With BEEF-vdW against the same structure, we obtain for La$_{2}$Cu (space group C2/m, No. 12) (compare: structure) an E − E$_{ref}$ in BEEF-vdW (ref: lower-energy structure in the trial report) of 27 meV atom⁻¹.
Calculations on ZrP (space group Fm-3m) (compare: structure) with BEEF-vdW against the same structure yield an E − E$_{ref}$ in BEEF-vdW (ref: lower-energy structure in the trial report) of 48 meV atom⁻¹.